First-principles data

| crystal | space group | theory | remark | AuPS₂–AuPSe₂ mixing energy (Cm endmembers as reference) [meV/atom] |
|---|---|---|---|---|
| AuPSeS | P1 | r2SCAN meta-GGA | doubtful: it includes the strain energy of another functional's geometry | 3.279 |